At the scalar-relativistic r2SCAN level, a two-atom system of uncharged Ca and Ti in free space (lowest-lying state found, rV(r)/(Z_1Z_2) in atomic units) (remark: not checked against measurements; r2SCAN's free Ti atom has a configuration that isn't the lowest in CCSD(T)) shows a screening function of the repulsive pair potential at 0.8 Å of 0.0238, a screening function of the repulsive pair potential at 0.9 Å of 0.0169, a screening function of the repulsive pair potential at 1 Å of 0.0125, a screening function of the repulsive pair potential at 1.1 Å of 0.00904, a screening function of the repulsive pair potential at 1.2 Å of 0.00655 and a screening function of the repulsive pair potential at 1.3 Å of 0.00470. At the scalar-relativistic r2SCAN level, a two-atom system of uncharged Mg and P in free space (lowest-lying state found, rV(r)/(Z_1Z_2) in atomic units) (remark: not checked against measurements) shows a screening function of the repulsive pair potential at 0.9 Å of 0.0243, a screening function of the repulsive pair potential at 1 Å of 0.0184, a screening function of the repulsive pair potential at 1.1 Å of 0.0142, a screening function of the repulsive pair potential at 1.2 Å of 0.0111, a screening function of the repulsive pair potential at 1.3 Å of 0.00864 and a screening function of the repulsive pair potential at 1.4 Å of 0.00664. According to scalar-relativistic r2SCAN, a two-atom system of uncharged Zn and Ru in free space (lowest-lying state found, rV(r)/(Z_1Z_2) in atomic units) (remark: not checked against measurements) has a screening function of the repulsive pair potential at 0.7 Å of 0.0217, a screening function of the repulsive pair potential at 0.8 Å of 0.0146, a screening function of the repulsive pair potential at 0.9 Å of 0.0101, a screening function of the repulsive pair potential at 1 Å of 0.00704, a screening function of the repulsive pair potential at 1.1 Å of 0.00488 and a screening function of the repulsive pair potential at 1.2 Å of 0.00338. At the scalar-relativistic r2SCAN level, a two-atom system of uncharged Y and Nb in free space (lowest-lying state found, rV(r)/(Z_1Z_2) in atomic units) (remark: not checked against measurements) shows a screening function of the repulsive pair potential at 1.4 Å of 0.00188, a screening function of the repulsive pair potential at 1.5 Å of 0.00120, a screening function of the repulsive pair potential at 1.6 Å of 0.000715, a screening function of the repulsive pair potential at 1.8 Å of 0.000159, a screening function of the repulsive pair potential at 2 Å of -6.58e-05 and a screening function of the repulsive pair potential at 2.2 Å of -0.000167. According to scalar-relativistic r2SCAN, a two-atom system of uncharged He and Mo in free space (lowest-lying state found, rV(r)/(Z_1Z_2) in atomic units) (remark: not checked against measurements) has a screening function of the repulsive pair potential at 0.07 Å of 0.576, a screening function of the repulsive pair potential at 0.1 Å of 0.481, a screening function of the repulsive pair potential at 0.125 Å of 0.416, a screening function of the repulsive pair potential at 0.15 Å of 0.362, a screening function of the repulsive pair potential at 0.2 Å of 0.281 and a screening function of the repulsive pair potential at 0.25 Å of 0.228. At the scalar-relativistic r2SCAN level, a two-atom system of uncharged As and Sb in free space (lowest-lying state found, rV(r)/(Z_1Z_2) in atomic units) (remark: not checked against measurements) shows a screening function of the repulsive pair potential at 2.2 Å of -0.000282. At the scalar-relativistic r2SCAN level, a two-atom system of uncharged H and Pb in free space (lowest-lying state found, rV(r)/(Z_1Z_2) in atomic units) (remark: not checked against measurements; lacks spin-orbit coupling, which matters here) shows a screening function of the repulsive pair potential at 0.45 Å of 0.0760, a screening function of the repulsive pair potential at 0.5 Å of 0.0622, a screening function of the repulsive pair potential at 0.6 Å of 0.0424, a screening function of the repulsive pair potential at 0.7 Å of 0.0295, a screening function of the repulsive pair potential at 0.8 Å of 0.0207 and a screening function of the repulsive pair potential at 0.9 Å of 0.0144. According to scalar-relativistic r2SCAN, a two-atom system of uncharged H and Sn in free space (lowest-lying state found, rV(r)/(Z_1Z_2) in atomic units) (remark: not checked against measurements) has a screening function of the repulsive pair potential at 0.6 Å of 0.0560, a screening function of the repulsive pair potential at 0.7 Å of 0.0398, a screening function of the repulsive pair potential at 0.8 Å of 0.0284, a screening function of the repulsive pair potential at 0.9 Å of 0.0195, a screening function of the repulsive pair potential at 1 Å of 0.0125 and a screening function of the repulsive pair potential at 1.1 Å of 0.00706. According to scalar-relativistic r2SCAN, an isolated pair of neutral S and Nb atoms (lowest electronic state found, the interaction energy over the bare nuclei's repulsion) (remark: not checked against measurements) has a screening function of the repulsive pair potential at 0.2 Å of 0.250, a screening function of the repulsive pair potential at 0.25 Å of 0.191, a screening function of the repulsive pair potential at 0.3 Å of 0.150, a screening function of the repulsive pair potential at 0.35 Å of 0.122, a screening function of the repulsive pair potential at 0.4 Å of 0.100 and a screening function of the repulsive pair potential at 0.45 Å of 0.0803. According to scalar-relativistic r2SCAN, an isolated pair of neutral Se and Os atoms (lowest electronic state found, the interaction energy over the bare nuclei's repulsion) (remark: not checked against measurements; lacks spin-orbit coupling, which matters here) has a screening function of the repulsive pair potential at 1.1 Å of 0.00373, a screening function of the repulsive pair potential at 1.2 Å of 0.00251, a screening function of the repulsive pair potential at 1.3 Å of 0.00165, a screening function of the repulsive pair potential at 1.4 Å of 0.00105, a screening function of the repulsive pair potential at 1.5 Å of 0.000622 and a screening function of the repulsive pair potential at 1.6 Å of 0.000327. At the scalar-relativistic r2SCAN level, a two-atom system of uncharged H and Na in free space (lowest-lying state found, rV(r)/(Z_1Z_2) in atomic units) (remark: not checked against measurements) shows a screening function of the repulsive pair potential at 0.25 Å of 0.287, a screening function of the repulsive pair potential at 0.3 Å of 0.228, a screening function of the repulsive pair potential at 0.35 Å of 0.183, a screening function of the repulsive pair potential at 0.4 Å of 0.149, a screening function of the repulsive pair potential at 0.45 Å of 0.124 and a screening function of the repulsive pair potential at 0.5 Å of 0.105. According to scalar-relativistic r2SCAN, a two-atom system of uncharged Ne and Fe in free space (lowest-lying state found, rV(r)/(Z_1Z_2) in atomic units) (remark: not checked against measurements) has a screening function of the repulsive pair potential at 0.15 Å of 0.361, a screening function of the repulsive pair potential at 0.2 Å of 0.274, a screening function of the repulsive pair potential at 0.25 Å of 0.214, a screening function of the repulsive pair potential at 0.3 Å of 0.172, a screening function of the repulsive pair potential at 0.35 Å of 0.140 and a screening function of the repulsive pair potential at 0.4 Å of 0.110. According to scalar-relativistic r2SCAN, an isolated pair of neutral Li and Lu atoms (lowest electronic state found, the interaction energy over the bare nuclei's repulsion) (remark: not checked against measurements) has a screening function of the repulsive pair potential at 0.4 Å of 0.0875, a screening function of the repulsive pair potential at 0.45 Å of 0.0706, a screening function of the repulsive pair potential at 0.5 Å of 0.0572, a screening function of the repulsive pair potential at 0.6 Å of 0.0387, a screening function of the repulsive pair potential at 0.7 Å of 0.0273 and a screening function of the repulsive pair potential at 0.8 Å of 0.0198. At the scalar-relativistic r2SCAN level, a two-atom system of uncharged Ar and Y in free space (lowest-lying state found, rV(r)/(Z_1Z_2) in atomic units) (remark: not checked against measurements) shows a screening function of the repulsive pair potential at 2 Å of 0.000742, a screening function of the repulsive pair potential at 2.2 Å of 0.000403, a screening function of the repulsive pair potential at 2.4 Å of 0.000217, a screening function of the repulsive pair potential at 2.6 Å of 0.000122, a screening function of the repulsive pair potential at 2.8 Å of 7.33e-05 and a screening function of the repulsive pair potential at 3 Å of 4.7e-05. According to scalar-relativistic r2SCAN, a two-atom system of uncharged V and Hg in free space (lowest-lying state found, rV(r)/(Z_1Z_2) in atomic units) (remark: not checked against measurements) has a screening function of the repulsive pair potential at 0.3 Å of 0.116, a screening function of the repulsive pair potential at 0.35 Å of 0.0903, a screening function of the repulsive pair potential at 0.4 Å of 0.0705, a screening function of the repulsive pair potential at 0.45 Å of 0.0558, a screening function of the repulsive pair potential at 0.5 Å of 0.0450 and a screening function of the repulsive pair potential at 0.6 Å of 0.0299. At the scalar-relativistic r2SCAN level, a two-atom system of uncharged Ar and La in free space (lowest-lying state found, rV(r)/(Z_1Z_2) in atomic units) (remark: not checked against measurements; r2SCAN's free La atom has a configuration that isn't the lowest in CCSD(T)) shows a screening function of the repulsive pair potential at 1.6 Å of 0.00227, a screening function of the repulsive pair potential at 1.8 Å of 0.00131, a screening function of the repulsive pair potential at 2 Å of 0.000746, a screening function of the repulsive pair potential at 2.2 Å of 0.000411, a screening function of the repulsive pair potential at 2.4 Å of 0.000211 and a screening function of the repulsive pair potential at 2.6 Å of 0.000104. At the scalar-relativistic r2SCAN level, an isolated pair of neutral Lu and W atoms (lowest electronic state found, the interaction energy over the bare nuclei's repulsion) (remark: not checked against measurements) shows a screening function of the repulsive pair potential at 0.9 Å of 0.00515 and a screening function of the repulsive pair potential at 1 Å of 0.00337. According to scalar-relativistic r2SCAN, a two-atom system of uncharged Br and Ag in free space (lowest-lying state found, rV(r)/(Z_1Z_2) in atomic units) (remark: not checked against measurements) has a screening function of the repulsive pair potential at 0.7 Å of 0.0236, a screening function of the repulsive pair potential at 0.8 Å of 0.0166, a screening function of the repulsive pair potential at 0.9 Å of 0.0114, a screening function of the repulsive pair potential at 1 Å of 0.00773, a screening function of the repulsive pair potential at 1.1 Å of 0.00525 and a screening function of the repulsive pair potential at 1.2 Å of 0.00358. According to scalar-relativistic r2SCAN, an isolated pair of neutral Kr and Pd atoms (lowest electronic state found, the interaction energy over the bare nuclei's repulsion) (remark: not checked against measurements) has a screening function of the repulsive pair potential at 1.3 Å of 0.00258, a screening function of the repulsive pair potential at 1.4 Å of 0.00178, a screening function of the repulsive pair potential at 1.5 Å of 0.00121, a screening function of the repulsive pair potential at 1.6 Å of 0.000806, a screening function of the repulsive pair potential at 1.8 Å of 0.000323 and a screening function of the repulsive pair potential at 2 Å of 9.88e-05. At the scalar-relativistic r2SCAN level, a two-atom system of uncharged Y and Bi in free space (lowest-lying state found, rV(r)/(Z_1Z_2) in atomic units) (remark: not checked against measurements; lacks spin-orbit coupling, which matters here) shows a screening function of the repulsive pair potential at 1.8 Å of 0.000525, a screening function of the repulsive pair potential at 2 Å of 0.000216, a screening function of the repulsive pair potential at 2.2 Å of 3.28e-05, a screening function of the repulsive pair potential at 2.4 Å of -6.75e-05 and a screening function of the repulsive pair potential at 2.6 Å of -0.000111. At the scalar-relativistic r2SCAN level, a two-atom system of uncharged Ga and I in free space (lowest-lying state found, rV(r)/(Z_1Z_2) in atomic units) (remark: not checked against measurements) shows a screening function of the repulsive pair potential at 2.2 Å of -0.000272. At the scalar-relativistic r2SCAN level, a two-atom system of uncharged H and Bi in free space (lowest-lying state found, rV(r)/(Z_1Z_2) in atomic units) (remark: not checked against measurements) shows a screening function of the repulsive pair potential at 0.07 Å of 0.520, a screening function of the repulsive pair potential at 0.1 Å of 0.423, a screening function of the repulsive pair potential at 0.125 Å of 0.360, a screening function of the repulsive pair potential at 0.15 Å of 0.308, a screening function of the repulsive pair potential at 0.2 Å of 0.229 and a screening function of the repulsive pair potential at 0.25 Å of 0.178. At the scalar-relativistic r2SCAN level, an isolated pair of neutral Ir and Pb atoms (lowest electronic state found, the interaction energy over the bare nuclei's repulsion) (remark: not checked against measurements; lacks spin-orbit coupling, which matters here) shows a screening function of the repulsive pair potential at 2 Å of 4.84e-06, a screening function of the repulsive pair potential at 2.2 Å of -6.87e-05 and a screening function of the repulsive pair potential at 2.4 Å of -9.67e-05. According to scalar-relativistic r2SCAN, an isolated pair of neutral Rb and I atoms (lowest electronic state found, the interaction energy over the bare nuclei's repulsion) (remark: not checked against measurements) has a screening function of the repulsive pair potential at 2.2 Å of 0.000161, a screening function of the repulsive pair potential at 2.4 Å of -7.04e-05 and a screening function of the repulsive pair potential at 2.6 Å of -0.000220. According to scalar-relativistic r2SCAN, a two-atom system of uncharged Rb and Ta in free space (lowest-lying state found, rV(r)/(Z_1Z_2) in atomic units) (remark: not checked against measurements) has a screening function of the repulsive pair potential at 0.8 Å of 0.0116, a screening function of the repulsive pair potential at 0.9 Å of 0.00812 and a screening function of the repulsive pair potential at 1 Å of 0.00576. According to scalar-relativistic r2SCAN, an isolated pair of neutral Cl and Sr atoms (lowest electronic state found, the interaction energy over the bare nuclei's repulsion) (remark: not checked against measurements) has a screening function of the repulsive pair potential at 1.1 Å of 0.0102, a screening function of the repulsive pair potential at 1.2 Å of 0.00755, a screening function of the repulsive pair potential at 1.3 Å of 0.00562, a screening function of the repulsive pair potential at 1.4 Å of 0.00414, a screening function of the repulsive pair potential at 1.5 Å of 0.00291 and a screening function of the repulsive pair potential at 1.6 Å of 0.00193. At the scalar-relativistic r2SCAN level, an isolated pair of neutral Tc and I atoms (lowest electronic state found, the interaction energy over the bare nuclei's repulsion) (remark: not checked against measurements) shows a screening function of the repulsive pair potential at 0.8 Å of 0.0157, a screening function of the repulsive pair potential at 0.9 Å of 0.0112 and a screening function of the repulsive pair potential at 1 Å of 0.00814. According to scalar-relativistic r2SCAN, a two-atom system of uncharged Mg and Kr in free space (lowest-lying state found, rV(r)/(Z_1Z_2) in atomic units) (remark: not checked against measurements) has a screening function of the repulsive pair potential at 0.5 Å of 0.0729, a screening function of the repulsive pair potential at 0.6 Å of 0.0511, a screening function of the repulsive pair potential at 0.7 Å of 0.0352, a screening function of the repulsive pair potential at 0.8 Å of 0.0250, a screening function of the repulsive pair potential at 0.9 Å of 0.0185 and a screening function of the repulsive pair potential at 1 Å of 0.0142. At the scalar-relativistic r2SCAN level, a two-atom system of uncharged Co and Pd in free space (lowest-lying state found, rV(r)/(Z_1Z_2) in atomic units) (remark: not checked against measurements; r2SCAN's free Co atom has a configuration that isn't the lowest in CCSD(T)) shows a screening function of the repulsive pair potential at 0.9 Å of 0.00971, a screening function of the repulsive pair potential at 1 Å of 0.00663, a screening function of the repulsive pair potential at 1.1 Å of 0.00451, a screening function of the repulsive pair potential at 1.2 Å of 0.00302, a screening function of the repulsive pair potential at 1.3 Å of 0.00198 and a screening function of the repulsive pair potential at 1.4 Å of 0.00126. At the scalar-relativistic r2SCAN level, a two-atom system of uncharged Ca and Zn in free space (lowest-lying state found, rV(r)/(Z_1Z_2) in atomic units) (remark: not checked against measurements) shows a screening function of the repulsive pair potential at 1.1 Å of 0.00727, a screening function of the repulsive pair potential at 1.2 Å of 0.00529, a screening function of the repulsive pair potential at 1.3 Å of 0.00388, a screening function of the repulsive pair potential at 1.4 Å of 0.00290, a screening function of the repulsive pair potential at 1.5 Å of 0.00221 and a screening function of the repulsive pair potential at 1.6 Å of 0.00172. According to scalar-relativistic r2SCAN, a two-atom system of uncharged Mo and Bi in free space (lowest-lying state found, rV(r)/(Z_1Z_2) in atomic units) (remark: not checked against measurements) has a screening function of the repulsive pair potential at 0.9 Å of 0.00853, a screening function of the repulsive pair potential at 1 Å of 0.00606 and a screening function of the repulsive pair potential at 1.1 Å of 0.00439. At the scalar-relativistic r2SCAN level, a two-atom system of uncharged Ar and Cd in free space (lowest-lying state found, rV(r)/(Z_1Z_2) in atomic units) (remark: not checked against measurements) shows a screening function of the repulsive pair potential at 0.7 Å of 0.0306, a screening function of the repulsive pair potential at 0.8 Å of 0.0209, a screening function of the repulsive pair potential at 0.9 Å of 0.0147, a screening function of the repulsive pair potential at 1 Å of 0.0106, a screening function of the repulsive pair potential at 1.1 Å of 0.00785 and a screening function of the repulsive pair potential at 1.2 Å of 0.00586.